DFT results

Within transition-state theory on optB88-vdW//r2SCAN+rVV10, the reaction AlCl3 → AlCl2* + Cl* at a full inhibitor layer of butanethiol (bound by BuSH → C4H9S* + ½ H2; 6.1 per nm²) on W(110) (clean surface) (supercell area 1.48 nm², p$_{gas}$ = 10 Pa) (remark: not checked against measurements; from a constrained structure, not a true saddle; the inhibitors move aside, over an unknown barrier; the top may be a constrained point on the way into the layer; with estimated vibrations) is found to have a log10(r$_{net}$ / s⁻¹) per site at 150 °C, competing reactions neglected of -30.8, a log10(r$_{net}$ / s⁻¹) per site at 250 °C, competing reactions neglected of -24.7 and a log10(r$_{net}$ / s⁻¹) per site at 350 °C, competing reactions neglected of -20.6.

Within rev-vdW-DF2//r2SCAN+rVV10, the reaction C5H13O3Si* + H2O → C5H14O3Si + OH* at a full inhibitor layer of trimethoxy(propyl)silane (bound by Si(nPr)(OMe)3 + H* → SiC5H13O2* + CH4O; 1.8 per nm²) on TiN(111), with a full layer of O in the places of the next N, and H on one O in three (1.62 nm² cell) (remark: r2SCAN+rVV10 missed its lab check on layers' densities and losses) is found to have an energy change of reaction from isolated reactants to adsorbed products of -0.44 eV, a reaction energy from the separated reactants to the separated products of 1.09 eV and a desorption energy E$_{des}$ of the gas-phase product of 1.52 eV.